Computed values

Formula  Case  Theory  Remark  EB(Hf 4f7/2) − EB(substrate Hf 4f7/2) [eV]  Hf 4f7/2 initial-state shift vs. the substrate line [eV]  Core-hole screening contribution to the Hf 4f7/2 BE shift relative to the substrate signal [eV]
HfO2 (amorphous, 6.7 surface F per nm²)  surface Hf atom (bonded to 5 O and F, and to C of the adsorbate; 3.3 Å below the adsorbate-free surface's top heavy atom) beside intact adsorbed AlMe3, surface coverage 0.84 nm⁻²  r2SCAN ΔSCF on r2SCAN+rVV10 geometries  its lab check passed, but had no case like this; one small patch, and a learned potential made the glass; the surface is metastable, as it has a lower form; less sure for a transition metal in a compound  0.78  0.79  -0.01